First-principles data

compound & symmetry & case & theory & remark & result & measured \\
\hline
tetragonal CdHgS$_{2}$ & P$\bar{4}$m2 & (001)-plane biaxial strain: -2.25% & MACE-MPA-0 (machine-learned potential) & - & lowest Γ-point phonon frequency excluding acoustic modes (imaginary reported as negative) 29.86 cm-1 & - \\
CdI2-type HfS$_{2}$ & - & under +3.38% shear between [1$\bar{1}$00] and [11$\bar{2}$0] & PET-OMAD-S+D3(BJ) (machine-learned potential) & - & lowest Γ-point phonon frequency excluding acoustic modes (imaginary reported as negative) 151.4 cm-1 & - \\
Ge3C5 & Cm & - & GFN1-xTB (tight binding) & - & lowest Γ-point phonon frequency excluding acoustic modes (imaginary reported as negative) -196.8 cm-1 & - \\
monoclinic InScO$_{3}$ & C2/m & - & PBEsol & - & lowest Γ-point phonon frequency excluding acoustic modes (imaginary reported as negative) 55.11 cm-1 & - \\
ZrPtS4 & C2/m & +1.6% uniaxial strain along [001] & rVV10 & - & lowest Γ-point phonon frequency excluding acoustic modes (imaginary reported as negative) -109.7 cm-1 & - \\
tetragonal LiScCoH$_{5}$ & P4/nmm & (001) in-plane biaxial strain of +3%, no out-of-plane cell relaxation & PBE & - & lowest Γ-point phonon frequency excluding acoustic modes (imaginary reported as negative) 66.49 cm-1 & - \\
tetragonal SnFCl & P4/nmm & - & vdW-DF2 & - & lowest Γ-point phonon frequency excluding acoustic modes (imaginary reported as negative) 32.03 cm-1 & - \\
tetragonal NbTaC$_{2}$ & P4/mmm & in the HfTaC$_{2}$ lattice & PBEsol & - & lowest Γ-point phonon frequency excluding acoustic modes (imaginary reported as negative) 169.2 cm-1 & - \\
tetragonal GeTi$_{3}$O$_{8}$ & P$\bar{4}$m2 & in the HfTi$_{3}$O$_{8}$ lattice & PBE & - & lowest Γ-point phonon frequency excluding acoustic modes (imaginary reported as negative) 49.49 cm-1; average ε$_{∞}$ 6.213; n$_{avg}$ (long-wavelength limit, mean over directions) 2.493; birefringence Δn (n$_{e}$ − n$_{o}$) -0.023 & - \\
tetragonal Mn$_{2}$FeCo$_{9}$ & P4/mmm & - & SevenNet-0 (machine-learned potential) & - & lowest Γ-point phonon frequency excluding acoustic modes (imaginary reported as negative) 50.79 cm-1 & - \\
orthorhombic MgAg$_{2}$ & Immm & -1.5% [001] uniaxial strain & PET-MAD-S 1.6 (machine-learned potential) & - & lowest Γ-point phonon frequency excluding acoustic modes (imaginary reported as negative) 104.7 cm-1 & - \\
rhombohedral Cs$_{2}$FBr & R$\bar{3}$m & - & vdW-DF-cx & - & lowest Γ-point phonon frequency excluding acoustic modes (imaginary reported as negative) 52.23 cm-1 & - \\
trigonal InGa$_{2}$As$_{3}$ & P3m1 & - & PBEsol & - & lowest Γ-point phonon frequency excluding acoustic modes (imaginary reported as negative) 42.17 cm-1 & - \\
NbZr3Se8 & Pmm2 & - & GFN1-xTB (tight binding) & doubtful: it relaxed to a cell whose proportions differ from the given one's by over 8% & lowest Γ-point phonon frequency excluding acoustic modes (imaginary reported as negative) -46.46 cm-1 & - \\
L12 Pt$_{3}$Fe & - & - & PBEsol & not the ground state & lowest Γ-point phonon frequency excluding acoustic modes (imaginary reported as negative) 109.9 cm-1 & - \\
zinc-blende AlAs & F$\bar{4}$3m & (001)-plane biaxial strain: -1.5% & PBE & - & lowest Γ-point phonon frequency excluding acoustic modes (imaginary reported as negative) 351.2 cm-1; average ε$_{∞}$ 9.474 & unstrained AlAs (F-43m): electronic permittivity 8.16 (300 K) \\